Formula  Space group  Case  Theory  Remark  ⁷⁵As nuclear quadrupole coupling constant [MHz]
zinc-blende GaAs  F-43m  complex formed by an arsenic vacancy defect and a gallium-on-arsenic antisite (Vac_As–Ga_As), charge +2, spin 1/2, about Cs symmetry, nucleus: As with 4 Ga at 2.43 to 2.46 Å, 4.02 Å from the atom with the most spin, mean of 2 alike  PBEsol on HSE06 geometries  probably depends on the cell's size; rough, as it's sensitive to the k-mesh  -15.1